First-principles data

compound  space group  case  theory  electronic DOS in a window of about ±0.4 eV centered on the Fermi energy [states/eV per atom]
cubic TaCr2  Fd-3m  molybdenum on the tantalum site, doped with 12.5% molybdenum  DFT-LDA  1.149
monoclinic Hf2Nb3C5  C2/m  tungsten on the niobium site (site 2 of 2), substitution level 1/9  mBEEF  0.283